Simulation summary

HSE06 predicts that a sheet of ZrTi2Se6 has an ionisation energy of 5.69 eV.
r2SCAN+rVV10 gives the (010) surface plane of Pb4SnSe2Te3 (Cm, no. 8) (film 4.4 angstroms in thickness) an ionisation energy of 4.94 eV.